Calculated properties

At the RPBE level, Rh_n (n = 2) on O-precovered Ru(0001) (¼ ML O in hcp hollows, 2×2 periodicity) (lowest form found, unreacted with the surface) (remark: the same calculation in r2SCAN+rVV10 missed its lab check) shows a binding energy per atom relative to isolated adatoms (positive = bound) of 0.28 eV, a detachment energy of one atom to an isolated adatom of 0.55 eV, an energy per atom relative to the bulk metal of 1.23 eV and a binding energy per atom relative to free atoms (positive = bound) of 3.76 eV.
At the CCSD(T)//ωB97X-D3(BJ) level, the gas-phase DEA reaction CuCl(N₂) + e⁻ → Cu(N₂) + Cl⁻ (remark: not checked against measurements; a ligand is only loosely held, with no true bond) shows a reaction threshold energy from thermochemistry at 0 K of 1.41 eV.